compound, symmetry, theory, remark, result
MgZn₂V₂O₈, #12, LDA, -, hole effective mass mh* harmonically averaged over directions 1.395 m_0; ΔE_mix vs. R3̄m Mg₃V₂O₈ and R3̄m Zn₃V₂O₈ -1.761 meV/atom
InSeO₃F, #2, vdW-DF3-opt1, -, hole effective mass mh* harmonically averaged over directions 1.809 m_0
Ba2SrS3, Immm, LDA, -, hole effective mass mh* harmonically averaged over directions 0.520 m_0
YInSe₃, #156, r²SCAN+D3(BJ), -, hole effective mass mh* harmonically averaged over directions 0.563 m_0
ordered Ba₀.₅Sr₀.₅Te, #160, LDA, -, hole effective mass mh* harmonically averaged over directions 0.341 m_0
LiTl₂GaF₆, #164, LDA, -, hole effective mass mh* harmonically averaged over directions 1.458 m_0
InSbSe₃, #36, TM, -, hole effective mass mh* harmonically averaged over directions 0.434 m_0
ordered K₀.₅Na₀.₅Sr₀.₅Ca₀.₅Br₃, #146, PBEsol+D3, -, hole effective mass mh* harmonically averaged over directions 0.922 m_0; ΔE_mix vs. R3 KNaSr₂Br₆ and R3 KNaCa₂Br₆ 4.329 meV/atom
ordered Ge₂BiTa₀.₅Nb₀.₅O₆, #1, rev-vdW-DF2, -, hole effective mass mh* harmonically averaged over directions 0.788 m_0
Zn4S3Te, I-42m, PBEsol+D3(BJ)+U, -, hole effective mass mh* harmonically averaged over directions 0.360 m_0
Ba4SnF10, I4/m, r2SCAN, doubtful, hole effective mass mh* harmonically averaged over directions 5.551 m_0
Rb₂TiBr₄Cl₂, #139, PBEsol, doubtful, hole effective mass mh* harmonically averaged over directions 0.998 m_0
LiBaInCl₆, #149, BEEF-vdW, -, hole effective mass mh* harmonically averaged over directions 4.790 m_0
ordered Cs₀.₅Rb₀.₅AuO, #71, optB88-vdW, doubtful, hole effective mass mh* harmonically averaged over directions 4.133 m_0
CsK2Br3, Immm, r2SCAN, -, hole effective mass mh* harmonically averaged over directions 1.547 m_0
Na₂PtTe₂, #36, r²SCAN+SOC, -, hole effective mass mh* harmonically averaged over directions 0.788 m_0
ordered RbAl₀.₅Ga₀.₅Se₁.₅S₀.₅, #1, PBEsol, -, hole effective mass mh* harmonically averaged over directions 1.216 m_0; shear modulus (VRH average) 7.60 GPa; Young's modulus (Voigt–Reuss–Hill average) 19.58 GPa; Γ-point frequency of the computational cell's topmost phonon branch 435.3 cm^-1; ΔE_mix vs. P1 Rb₂Al₂Se₃S and P1 Rb₂Ga₂Se₃S 1.839 meV/atom; Hill-averaged Poisson ratio 0.288
InGaS2, C2/c, HISS, doubtful, hole effective mass mh* harmonically averaged over directions 0.331 m_0
K₂Mg₂CuAgSe₄, #2, LDA, doubtful, hole effective mass mh* harmonically averaged over directions 0.786 m_0
ordered In₀.₅Al₀.₅P₀.₂₅As₀.₇₅, #115, r2SCAN, -, hole effective mass mh* harmonically averaged over directions 0.205 m_0
Bi₃SbS₂Te₄, #6, rVV10, doubtful: the gap is so narrow that the bands may be inverted, hole effective mass mh* harmonically averaged over directions 0.162 m_0
BaSI, #12, r²SCAN+D4+SOC, doubtful, hole effective mass mh* harmonically averaged over directions 1.571 m_0
ordered Cs₀.₅Rb₀.₅BrF₆, #166, PBEsol, doubtful, hole effective mass mh* harmonically averaged over directions 7.770 m_0
BaAg₂SnTe₂SSe, #1, PBEsol, -, hole effective mass mh* harmonically averaged over directions 0.428 m_0